Simulation summary

Q: What does r²SCAN+rVV10 give for La₄B₄Br₅ [C2/m]?
A: The R(450 nm) is 18 %, the R(550 nm) is 30 %, the R(633 nm) is 23 % and the R(650 nm) is 22 %.

Q: What does r²SCAN+rVV10 give for Ca₂N [P3̄m1]?
A: The R(450 nm) is 21 %, the R(550 nm) is 19 %, the R(633 nm) is 15 % and the R(650 nm) is 14 %.